## polar orthorhombic (Pca21) ZrO2 with La on 3.12% of the cation sites, Y on 3.12% of the cation sites and compensating vacancies on 1.56% of the O sites, stress-free, one quasi-random Zr30LaYO63 cell, uniform polarization reversal through the tetragonal structure
DFT-PBEsol results
remark: not checked against measurements
ferroelectric switching barrier: 34.6 meV per formula unit
energy of the switched state referenced to the as-built state, dopants staying on the same sites: 23.4 meV per formula unit
P_s = ΔP/2 along the c axis: 48.1 μC/cm²

## HfO2:(Al,F) in the polar Pca2₁ phase, 3.12% cation-site Al and 1.56% anion-site F, stress-free, one Hf31AlO63F SQS, most favourable unconstrained ferroelectric reversal path identified in a cell of 32 f.u.
DFT (LDA) results
remark: not checked against measurements
ferroelectric switching barrier: 61.0 meV per formula unit